With r2SCAN+rVV10, we obtain for Ca5Ga2As6 [Pbam, no. 55] a κ_lat along the a axis at 300 K from the phonon Boltzmann equation in r2SCAN of 2.28 W m-1 K-1, a lattice thermal conductivity along the b axis at 300 K (BTE, r2SCAN) of 2.15 W m-1 K-1, a lattice thermal conductivity along [001] at 300 K obtained by solving the BTE with r2SCAN force constants of 4.11 W m-1 K-1, a phonon mean free path at which the normalized cumulative κL reaches 0.5 (BTE with r2SCAN, T = 300 K) of 24.2 nm, a direction-averaged phonon thermal conductivity of the isotopically pure crystal at 300 K from the Boltzmann transport equation with r2SCAN of 2.87 W m-1 K-1 and a Γ_4ph/Γ_total of heat-carrying phonons at 300 K (r2SCAN, BTE) of 5.8 %.
Calculations on ZnNi3B4O10 [P1, no. 1] with r2SCAN+U, with HSE06's ε∞ yield a max. Gamma-point phonon frequency (incl. LO/TO splitting) of 1557 cm^-1.